1. Sr3AgSbO6 [R-3c, rhombohedral]: r2SCAN shifted to the HSE06 gap ordinary refractive index at 589 nm 1.92, index of refraction for c-polarized light (589 nm) 1.96
2. KAlGe3O8 [Cm, monoclinic]: r2SCAN shifted to the HSE06 gap refractive index (589 nm, nearly ⊥ bc plane) 1.80, refractive index n for 589 nm light polarised at 10° to the c axis 1.81, refractive index along the b axis at 589 nm 1.85